When Hf3PdCu2Zn3 (space group P-62m) is calculated with optB88-vdW (remark: doubtful: it includes the strain energy of another functional's geometry), the formation energy is -0.31 eV per atom.
We ran r2SCAN+D3(BJ) on H5PCl2 (space group Imm2) and found that its formation energy is -0.36 eV per atom.